First-principles data

compound & symmetry & functional & computed energy band gap [eV] \\
\hline
Cl₄I₂NpTl₂ & C2/m & HSE06 hybrid DFT & 2.43 \\